Simulation summary

An ordered monolayer of the thiol C7H8S (R-SH → RS* + H*, R = benzyl, H* on a surface anion) on bare wurtzite ZnO(10-10) (2.39 molecules per nm², 2 per cell) was studied in rev-vdW-DF2 (remark: this kind of calculation missed its lab check; such tilts were far too large), where its average tail tilt angle from the surface normal equals 78.5 °.